{"compound": "a-InGaZnO4 (cooling rate 270 K/ps)", "system": "O atom (bonded to 3 In and 1 Zn; 2.98 Å from the defect) at interstitial H (charge +1; as a hydroxyl; nearest metals In at 2.7 Å, Zn at 2.8 Å, In at 2.8 Å, In at 3.1 Å and In at 3.1 Å)", "method": "HSE06 on r2SCAN geometries", "remark": "such values missed their lab check; a learned potential made the glass; includes a lasting rearrangement of the glass; the sign means little, as η is near 1", "¹⁷O QCC (C_Q) [MHz]": -1.90}